[PET-OMat-S (machine-learned potential)] Cd6S3Se2Te [P-4m2]: volume = 29 Å³ per atom
[GGA-PBEsol] PdNiCl6 [R-3] (remark: not the ground state): lowest optical phonon at the zone centre (negative if imaginary) = 87.79 cm⁻¹
[GGA-PBEsol] TiP [Fm-3m], on the lattice of AlP: density of states within about 0.2 eV of the Fermi level = 0.693 states/eV per atom, mean Fermi velocity = 4.903 10⁵ m/s
[rSCAN] YGaO2S [P4mm], on the lattice of YAlO2S: theoretical smallest direct gap = 2.921 eV
[MS-PBEl] Mg2ZnCd2O5 [Imm2]: volume = 14 Å³ per atom
[r²SCAN] Hf4SiC2P [P-6m2]: volume = 15 Å³ per atom
[WC] GaB2P3 [P3m1], +1.6% biaxial strain in the (0001) plane: volume = 15 Å³ per atom
[GW (G0W0 from HSE06)] SrPbF6 [R-3]: theoretical smallest direct gap = 6.728 eV
[HSE] Ta3Pd2 [I4/mmm]: bulk modulus = 211 GPa
[GFN1-xTB (tight binding)] Pb3MgSe2Te2 [R3m], +2% biaxial strain in the (10-10) plane: lowest optical phonon at the zone centre (negative if imaginary) = 41.80 cm⁻¹
[GFN1-xTB (tight binding)] In5P3AsSb [Cm], +2.25% biaxial strain in the (001) plane: volume = 29 Å³ per atom
[SCAN] ZrInSe [P4/nmm]: density of states within about 0.2 eV of the Fermi level = 0.460 states/eV per atom
[r²SCAN] Li2HgSiSe2Te2 [Fmm2], +1.2% shear strain between [010] and [100] (remark: without LO-TO splitting): top optical phonon = 403 cm⁻¹
[MACE-MPA-0 (machine-learned potential)] Sc4Co [I4/m], +1% biaxial strain in the (100) plane (remark: without LO-TO splitting): top optical phonon = 203 cm⁻¹
[r²SCAN+rVV10] Sc2SnO2 [I4/mmm]: volume = 17 Å³ per atom
[HSE] Sr3Sc2O6 [I4/mmm], -2.4% biaxial strain in the (001) plane: theoretical smallest direct gap = 3.954 eV
[r²SCAN] Sc2GaP [Cmcm], +1% biaxial strain in the (001) plane: lattice constant a = 3.896 Å, lattice constant b = 21.25 Å, lattice constant c = 3.806 Å, density = 4.019 g/cm³, mean distance to the nearest neighbour = 2.567 Å, shortest distance from Ga to its first shell of neighbours = 2.518 Å
[PET-MAD-S 1.6 (machine-learned potential)] RbLiTeCl6 [P312]: volume = 31 Å³ per atom
[GGA-PBEsol] Nb2VMo [Fm-3m]: bulk modulus = 208 GPa
[HSE] NaVCl3 [P63/mmc] (remark: not the ground state): lowest optical phonon at the zone centre (negative if imaginary) = -88.92 cm⁻¹
[GGA-PBEsol] Mg2Be3S2Se3 [R3m]: theoretical band gap = 2.0 eV
[MACE-MPA-0 (machine-learned potential)] TiCuB [P-3m1]: elastic constant C44 = 57.44 GPa, Poisson's ratio (Hill average) = 0.294, longitudinal speed of sound in a polycrystal = 6.295 km/s, transverse speed of sound in a polycrystal = 3.398 km/s, elastic Debye temperature = 500.0 K
[PBEsol on HSE06 bands + SOC] ordered Mg0.5Hg0.5S [P-4m2], -3% uniaxial strain along [100]: electron mobility at 300 K (mean over directions) = 198.2 cm²/(V s), electron mobility at 300 K (along the stress) = 184.5 cm²/(V s), electron mobility at 300 K (across the stress, on average) = 205.0 cm²/(V s)
[PET-OMat-S (machine-learned potential)] HfFeNiSi2 [I-4m2], -1.6% uniaxial strain along [001]: lowest optical phonon at the zone centre (negative if imaginary) = 131.2 cm⁻¹